Calculated properties

compound  space group  functional  position of the lowest unoccupied 4f level (r2SCAN+U) [eV]  position of the highest occupied 4f level (r2SCAN+U) [eV]
EuTe  P63/mmc  r2SCAN+U, with Eu²⁺ and U = 5 eV  9.2  -1.2
ClEu₂H₃S₃  Pm, No. 6  r2SCAN+U, with Eu²⁺ and U = 5 eV  11.2  1.0
Eu2TeBr2  P-3m1  r2SCAN+U, with Eu²⁺ and U = 5 eV  9.7  -0.6
Eu₃I₃P  P2₁/m, No. 11  r2SCAN+U, with Eu²⁺ and U = 5 eV  9.5  -0.8
Eu2BrClF2  P4mm  r2SCAN+U, with Eu²⁺ and U = 5 eV  12.9  2.2
EuO₃S  P2₁/m, No. 11  r2SCAN+U, with Eu²⁺ and U = 5 eV  12.4  1.6
Eu2HF3  P4/nmm  r2SCAN+U, with Eu²⁺ and U = 5 eV  12.2  1.8
CaEu₂H₆  P6̄, No. 174  r2SCAN+U, with Eu²⁺ and U = 5 eV  11.3  1.3